Calculated properties

compound; space group; system; functional; result; measured
TiNBr; Pmmn; on the lattice of HfNBr; HSE06+D3(BJ); theoretical minimum direct band gap 1.393 eV; -
ZnS; P3m1; -1% biaxial strain in the (10-10) plane; HSE06; "theoretical minimum direct band gap 3.329 eV; strain energy per atom 1.695 meV per atom; ⟨σ∥⟩ (tension positive) -1.373 GPa"; unstrained ZnS (zincblende, F-43m): band gap = 3.8 eV (direct)